According to r2SCAN, the (0 0 1) face of Ag2InGaTe2Se2 [C2] has a surface energy of 0.52 J/m².

According to r2SCAN, the (103) surface of GaAlP2 [I-42d] has a surface energy of 1.25 J/m².

At the r2SCAN level, the (1 0 1) face of bismuth scandium sulfide BiScS2 [P21/m] shows a surface energy of 0.41 J/m².

According to r2SCAN+rVV10, the (101) surface of BaUO3 [Pnma] has a surface energy of 0.95 J/m².

According to r2SCAN+rVV10, the (0001) face of lead tin arsenide PbSn2As2 [R-3m] has a surface energy of 0.47 J/m².

According to r2SCAN, the (1 1 2) face of intermetallic MgCu3Au4 [I4/mmm] has a surface energy of 1.18 J/m².

According to r2SCAN+rVV10, the (010) surface of Mg2InSbN4 [Pc] has a surface energy of 1.58 J/m².

At the r2SCAN level, the (110) surface of CsBS2 [Immm] shows a surface energy of 0.01 J/m².

At the r2SCAN level, the (2 2 1) face of intermetallic PaIr3 [Pm-3m] shows a surface energy of 2.55 J/m².

According to r2SCAN, the (110) surface of YCu3Ni4O12 [Im-3] has a surface energy of 1.70 J/m².

According to r2SCAN, the (11-23) face of intermetallic Ta2V3Os [R-3m] has a surface energy of 3.34 J/m².

At the r2SCAN level, the (100) surface of ZrPd2Cu [Pmmn] shows a surface energy of 1.67 J/m².

According to r2SCAN, the (1 0 1) face of intermetallic BaMgNi2 [Pmma] has a surface energy of 0.50 J/m².

According to r2SCAN+D4, the (0 0 1) face of AsSe2 [C2/m] has a surface energy of 0.22 J/m².

At the r2SCAN level, the (10-13) face of LaSeF [P63/mmc] shows a surface energy of 0.76 J/m².

According to r2SCAN, the (1 0 0) face of Zr6CN2 [C2/m] has a surface energy of 2.26 J/m².

At the r2SCAN level, the (1 0 1) face of rubidium yttrium fluoride Rb3YF6 [I4/mmm] shows a surface energy of 0.04 J/m².

At the r2SCAN level, the (0 2 1) face of sodium lithium hafnium sulfide Na3LiHf2S6 [C2/m] shows a surface energy of 0.49 J/m².

According to LDA, the (0 1 1) face of magnesium indium sulfide MgIn2S4 [Imma] (remark: may be polar) has a surface energy of 1.05 J/m².

According to r2SCAN, the (10-13) face of 2H-GaP has a surface energy of 1.01 J/m². Experimentally, GaP (F-43m) has a surface energy of 0.94 J/m² ((110) face, fracture energy, fracture experiments).

At the r2SCAN level, the (1 1 1) face of vanadium silicide V5Si4 [Pnma] shows a surface energy of 2.14 J/m².

At the r2SCAN+rVV10 level, the (1 0 0) face of calcium indium sulfide CaIn2S4 [Pnma] shows a surface energy of 0.70 J/m².

At the r2SCAN level, the (1 1 0) face of MnSeO3 [Pnma] shows a surface energy of 0.43 J/m².

At the r2SCAN+rVV10 level, the (1 0 0) face of BiGa3(NO2)4(NO3)16 [I-4] shows a surface energy of 0.24 J/m².

At the r2SCAN level, the (112) surface of BaAl11 [I41/amd] shows a surface energy of 0.83 J/m².

According to r2SCAN+rVV10, the (10-10) face of intermetallic Hf3Sn [P63/mmc] has a surface energy of 1.80 J/m².

At the r2SCAN level, the (1 5 0) face of FeSiB [Cmcm] shows a surface energy of 0.86 J/m².

At the r2SCAN level, the (20-21) surface of SrMg2Sb2 [P-3m1] shows a surface energy of 0.59 J/m².

At the r2SCAN+rVV10 level, the (3 3 1) face of Tl3VSe2S2 [Fmm2] shows a surface energy of 0.33 J/m².

At the r2SCAN+rVV10 level, the (0 0 1) face of potassium copper tin telluride K2Cu2SnTe4 [Ibam] shows a surface energy of 0.32 J/m².

At the r2SCAN level, the (1 1 0) face of rhodium phosphide Rh2P [Fm-3m] shows a surface energy of 1.85 J/m².

According to r2SCAN, the (0 2 1) face of CaZn7Te8O32 [C2] has a surface energy of 0.78 J/m².